Within SevenNet-l3i5 (machine-learned potential), ScCuOTe (Pmm2) (+3% biaxial strain in the (001) plane, other dimensions held) is found to have a total energy per atom referenced to zero strain of 21.47 meV per atom and an average in-plane stress (tensile positive) of 5.710 GPa.
alpha-NaS (P-62m) (+1% biaxial strain in the (0001) plane) was studied in PET-OMAD-S+D3(BJ) (machine-learned potential), where its total energy per atom referenced to zero strain equals 0.973 meV per atom and its average in-plane stress (tensile positive) equals 0.724 GPa.
Within DFT (PBE), AuCuSn8 (C222) (-0.5% uniaxial strain along [010]) (remark: doubtful: the k-mesh, or the interpolation on it, may be too coarse) is found to have a total energy per atom referenced to zero strain of 0.150 meV per atom and a uniaxial stress σ (positive in tension) of -0.305 GPa.
Within MACE-MPA-0+D3(BJ) (machine-learned potential), In$_4$PAsSb$_2$ (P3m1) (-2.25% biaxial strain in the (0001) plane) is found to have a total energy per atom referenced to zero strain of 9.651 meV per atom and an average in-plane stress (tensile positive) of -2.268 GPa.
gallium aluminum antimonide (Ga$_3$Al$_2$Sb$_5$) (R3m) (+3% uniaxial strain along [1-100]) was studied in DFT-LDA, where its total energy per atom referenced to zero strain equals 6.835 meV per atom and its uniaxial stress σ (positive in tension) equals 2.592 GPa.
Within GFN1-xTB (tight binding), gallium aluminum phosphide (Ga$_4$AlP$_5$) (Imm2) (-3.6% biaxial strain in the (001) plane) is found to have a total energy per atom referenced to zero strain of 21.00 meV per atom and an average in-plane stress (tensile positive) of -4.391 GPa.
Within PBE+D3(BJ), BiSbTe$_2$ (P3m1) (-3.6% biaxial strain in the (0001) plane) (remark: doubtful) is found to have a total energy per atom referenced to zero strain of 18.86 meV per atom.
intermetallic TaW$_2$ (Fmmm) (-0.75% biaxial strain in the (001) plane) was studied in EAM (force field), where its total energy per atom referenced to zero strain equals 2.774 meV per atom and its average in-plane stress (tensile positive) equals -3.657 GPa.
A sheet of WSSe (+1.6% biaxial strain in its plane) was studied in PET-MAD-S 1.6 (machine-learned potential), where its total energy per atom referenced to zero strain equals 8.149 meV per atom and its mean in-plane stress (σ$_{xx}$ + σ$_{yy}$)/2 (negative in compression) equals 2.617 N/m.
indium aluminum phosphide (InAl$_2$P$_3$) (Cmc2$_1$) (-2.25% biaxial strain in the (001) plane) was studied in CHGNet 0.3.0 (machine-learned potential), where its total energy per atom referenced to zero strain equals 4.074 meV per atom and its average in-plane stress (tensile positive) equals -1.484 GPa.
Within PET-OMat-S (machine-learned potential), InGaPAs (P3m1) (-3% uniaxial strain along [0001]) is found to have a total energy per atom referenced to zero strain of 8.261 meV per atom and a uniaxial stress σ (positive in tension) of -3.544 GPa.
titanium tantalum niobium nitride (TiTa$_2$Nb$_2$N$_5$) (C2/m) (-0.5% biaxial strain in the (001) plane) was studied in SevenNet-l3i5 (machine-learned potential), where its total energy per atom referenced to zero strain equals 0.737 meV per atom and its average in-plane stress (tensile positive) equals -2.232 GPa.